Computed values

compound & space group & theory & magnetization M [μB/atom] \\
\hline
Co6Be7Al3 & P4/mmm & DFT (r2SCAN) & 0.0 \\